Computed values

formula, symmetry, functional, result
Al2 Cr2 Cu5 Fe1 O10, C2/m, r²SCAN+U, crystal density 5.40 g cm⁻³; energy relative to competing phases 6 meV atom⁻¹
As1 Ga5 Sc1, P-1, r2SCAN, crystal density 5.52 g cm⁻³; energy relative to competing phases 95 meV atom⁻¹; E_coh per atom 3.37 eV/atom; DOS(EF) 0.23 per eV per atom